DFT results

Ni4Pd2InSn [Amm2, No. 38] by r²SCAN -> density 10.23 g/cm³, nearest-neighbor distance averaged over all atoms 2.617 angstrom, cell length a 4.325 angstrom, cell length b 5.472 angstrom, unit cell dimension c 9.340 angstrom, average bond length from Ni to its 12 closest atoms 2.686 angstrom
Ca4GeTe5 [I4, No. 79] by HSE06 -> density 4.559 g/cm³, nearest-neighbor distance averaged over all atoms 3.047 angstrom, cell length a 9.996 angstrom, unit cell dimension c 6.350 angstrom, mean nearest-neighbour (NN) separation for tellurium 3.016 angstrom
SrCaAu4Al2 [C2/m] by r²SCAN -> density 8.950 g/cm³, nearest-neighbor distance averaged over all atoms 2.778 angstrom, cell length a 22.22 angstrom, cell length b 4.461 angstrom, unit cell dimension c 7.738 angstrom, cell angle beta (conventional cell) 110.3 deg
ordered NaBr0.75Cl0.25 [Pm-3m, No. 221] by PBEsol -> density 3.026 g/cm³, nearest-neighbor distance averaged over all atoms 2.931 angstrom, cell length a 5.862 angstrom, average bond length from Cl to its 6 closest atoms 2.931 angstrom, average bond length from Br to its 6 closest atoms 2.931 angstrom
Cd2Zn2S3Se [Cm, No. 8] by HSE06 -> density 4.699 g/cm³, nearest-neighbor distance averaged over all atoms 2.417 angstrom, cell length a 14.95 angstrom, cell length b 4.037 angstrom, unit cell dimension c 7.028 angstrom, cell angle beta (conventional cell) 117.9 deg
CuCd2AlSe4 [I-4, No. 82] by r²SCAN -> density 5.243 g/cm³, nearest-neighbor distance averaged over all atoms 2.471 angstrom, cell length a 5.885 angstrom, unit cell dimension c 11.55 angstrom, average bond length from Cd to its 4 closest atoms 2.662 angstrom
MgCu2SiTeS3 [Pmn2_1, No. 31] by HSE06 -> density 4.024 g/cm³, nearest-neighbor distance averaged over all atoms 2.276 angstrom, cell length a 7.821 angstrom, cell length b 6.536 angstrom, unit cell dimension c 6.510 angstrom, average bond length from S to its 4 closest atoms 2.331 angstrom
HfZrTiSe6 [Cm, No. 8] by r²SCAN+D3(BJ) -> density 6.030 g/cm³, nearest-neighbor distance averaged over all atoms 2.610 angstrom, cell length a 13.85 angstrom, cell length b 3.698 angstrom, unit cell dimension c 8.868 angstrom, cell angle beta (conventional cell) 106.3 deg
Mo2Mn2VCo [C2/m] by r²SCAN -> density 9.143 g/cm³, nearest-neighbor distance averaged over all atoms 2.459 angstrom, cell length a 8.003 angstrom, cell length b 4.682 angstrom, unit cell dimension c 4.738 angstrom, cell angle beta (conventional cell) 122.6 deg